Calculated properties

Au2F8Mg (010) (space group P2_1/c), top layer F, then AuF2 (out of AuF3), F (out of AuF3) and Mg, from the bulk band edges
functional: HSE06 hybrid DFT
ionization potential (IP): 9.91 eV

InP4N7 (space group Pmn21), (010) surface, ending in In (out of InP2) over 2 N, 2 P (out of InP2) and 3 N, from the bulk band edges
functional: HSE06 hybrid DFT
ionization potential (IP): 5.69 eV

NH4NaSO4·2H2O (001) (space group P2_12_12_1), top layer Na, then O, from the bulk band edges
functional: r2SCAN+rVV10
ionization potential (IP): 6.69 eV

Ag3AuS2 (10-11) (space group R32), top layer Ag, then S, from the bulk band edges
functional: HSE06 hybrid DFT
ionization potential (IP): 6.22 eV

Hf2MoO6 (010) (space group P-1), top layer Hf, then O, from the bulk band edges
functional: HSE06 hybrid DFT
ionization potential (IP): 6.35 eV

calcite-type CO3Zn (10-14), top layer O, then ZnCO, from the bulk band edges
functional: r2SCAN meta-GGA
ionization potential (IP): 7.34 eV

CHKN2 (001) (space group P2_12_12_1), top layer H, then CNH, from the bulk band edges
functional: r2SCAN+rVV10
ionization potential (IP): 4.98 eV

Al3Cl12Y (10-12) (space group P3_112), top layer Cl, then Cl and 2 Cl, from the bulk band edges
functional: HSE06 hybrid DFT
ionization potential (IP): 8.86 eV

GeS4Si (110) (space group I-4), top layer a half layer of Ge, then S, from the bulk band edges
functional: HSE06 hybrid DFT
ionization potential (IP): 7.20 eV

B2Cu2O6Sr (101) (space group I4/mcm), top layer O, then Cu, from the bulk band edges
functional: r2SCAN meta-GGA
ionization potential (IP): 5.13 eV

In2Mg3Se6 (11-20) (space group R3), top layer In2Se3, then Mg2Se2, from the bulk band edges
functional: r2SCAN+rVV10
ionization potential (IP): 6.15 eV

half-Heusler TiRhSb (space group F-43m), (110) surface, ending in TiRhSb over TiRhSb, from the bulk band edges
functional: HSE06 hybrid DFT
ionization potential (IP): 4.62 eV